First-principles data

At the PBEsol (partly with r²SCAN force constants) + T-matrix and Boltzmann transport level, aluminum-site zinc in alpha-Al2O3 (q = -1, n_def = 1 × 10²⁰ cm⁻³, no scattering by free carriers) (remark: the same calculation in r2SCAN missed its lab check on dopants that give free carriers; the defect's scattering is probably a little low) shows a phonon thermal conductivity normal to the c-axis at room temperature of 29.2 W m⁻¹ K⁻¹ and a κph(300 K) along c of 29.5 W m⁻¹ K⁻¹.
At the transition-state theory on ωB97M-V//r²SCAN+rVV10 level, the reaction AlCl3(g) → AlCl2* + Cl* (dissociative adsorption; AlCl2 goes to the N rest atom and Cl to the Ga adatom) at an adatom and the nearest rest atom (bare Ga and bare N) on clean GaN(000-1)-(2×2) with Ga adatoms (1.05 nm² slab cell) (remark: r2SCAN+rVV10 missed its lab check on barriers) shows a log10(k/s⁻¹) from the adsorbed state at 700 °C of 10.4, a log10(k/s⁻¹) from the adsorbed state at 900 °C of 10.9 and a log10(k/s⁻¹) from the adsorbed state at 1100 °C of 11.2.
At the DFT (PBEsol) level, the band of the Ge-H stretch of GeH bonded to three Ge (one mode per cell) at the reacting site before the step I* + H* → HI(g) (at facing atoms of two dimer rows (Ge-I and Ge-H)) on otherwise clean Ge(001)-2×1 (2.6 nm² cell) shows an average length of the stretching bonds of 1.546 Å.
According to optB88-vdW//r²SCAN+rVV10, methoxo(methyl)bis(methylcyclopentadienyl)hafnium adsorbed on a full inhibitor layer of 3-hexyne (bound by hexyne → C6H9* + ½ H2; 2.7 per nm²) on clean (111) facet of Cu (lateral cell area: 1.48 nm²) (remark: not checked against measurements) has a ΔE_ads for the molecularly adsorbed state (negative = stable) of -0.91 eV.